When KLiTa2S6 in R3 is calculated with MACE-MPA-0 (machine-learned potential), the atomic volume is 22.0 A^3/atom. When Pb2MgSe2Te in P-3m1, trigonal (under uniaxial strain of +2.4% in the [0001] direction) is calculated with vdW-DF-C09, the CBM effective mass is 0.22 mₑ. When CdSn3O4 in Pm-3m, cubic is calculated with revPBE (remark: without LO-TO splitting), the ω_max(Γ) is 168 cm⁻¹. We ran MACE-MPA-0 (machine-learned potential) on CSi3 in R3m, rhombohedral and found that its atomic volume is 14.7 A^3/atom. We ran AM05 on ordered MgGe0.5Sn0.5O3 in Cc, monoclinic (+0.5% (100) biaxial strain) and found that its hole effective mass (harmonic mean over directions) is 4.913 mₑ. When C15 LaNi2 in Fd-3m, cubic (-4.5% (001) biaxial strain) is calculated with r²SCAN, the density of states within about 0.2 eV of the Fermi energy is 0.548 states/eV per atom, the E_strained − E_unstrained is 29.15 meV atom⁻¹ and the average in-plane stress (tensile positive) is -6.960 GPa. When Ta2O5 (ditantalum pentoxide) in I4/mmm, tetragonal is calculated with LDA (remark: doubtful: it includes the strain energy of another functional's geometry), the relative total energy (Pmmn phase taken as zero) is 185.5 meV atom⁻¹. We ran GFN1-xTB (tight binding) on a sheet of PtSe2 (platinum(IV) selenide) (ε_biax = +1.5% in plane) and found that its computed Eg is 1.04 eV. We ran MACE-MPA-0 (machine-learned potential) on CuAl3 in C2/m, monoclinic (under uniaxial strain of +2.4% in the [100] direction) and found that its atomic volume is 15.1 A^3/atom. We ran GGA-PBEsol on GeScSbSe4 in I-4m2, tetragonal (under uniaxial strain of -1.2% in the [001] direction) and found that its E_strained − E_unstrained is 1.468 meV atom⁻¹ and its σ (uniaxial, tension positive) is -1.661 GPa. When Ti2Mo2CN in I-4m2, tetragonal is calculated with RPBE, the computed Eg is 0.00 eV. We ran GGA-PBE on ordered In0.5Al0.25Ga0.25P0.75As0.25 in Pmm2, orthorhombic (at p = 1 GPa) and found that its atomic volume is 23.8 A^3/atom. When CrTaC2 in P4/mmm, tetragonal is calculated with GGA-PBEsol, the computed Eg is 0.00 eV. We ran GGA-PBE on LaLuAl2O6 in I-42m, tetragonal and found that its computed minimum direct energy gap is 3.805 eV. We ran PBE0 on Pb6SSe5 in Cm and found that its computed Eg is 2.37 eV. We ran HSE06@PBE on LuAl3O6 in R3, rhombohedral and found that its computed minimum direct energy gap is 7.071 eV. When Mg3CdZn2S6 in P3m1, trigonal is calculated with GGA-PBE, the hole effective mass (harmonic mean over directions) is 0.641 mₑ, the Voigt–Reuss–Hill shear modulus is 21.90 GPa, the E_VRH is 58.45 GPa, the C11 is 93.93 GPa and the C12 is 43.04 GPa. We ran r²SCAN on MgZnS2 in Cm and found that its mean bond length between the S site and its 4 nearest neighbours is 2.393 Å. When B4 magnesium monoxide is calculated with GGA-PBEsol, the ρ is 2.828 g/cc, the nearest-neighbor distance averaged over all atoms is 1.974 Å, the a-axis length is 3.301 Å, the unit cell dimension c is 5.016 Å and the shortest interatomic distance involving Mg is 1.974 Å. As measured, MgO (Fm-3m) has a density of 3570 kg/m³ (323 to 373 K). We ran GGA-PBEsol on Cr2AlAs in P21 (-3% biaxial strain in the (100) plane) and found that its magnetization M is 0.03 Bohr magnetons per atom. When tetragonal lanthanum orthovanadate (+1% (100) biaxial strain) is calculated with r²SCAN, the computed minimum direct energy gap is 3.403 eV. We ran r²SCAN on ordered NiGe0.125Si0.875 in Pm, monoclinic and found that its density of states within about 0.4 eV of the Fermi energy is 0.264 states/eV per atom. When a sheet of NbWS4 is calculated with MS2, the work function is 6.04 eV. We ran MACE-MPA-0 (machine-learned potential) on Ti3VO8 in Cm, monoclinic and found that its bulk modulus B is 153 GPa.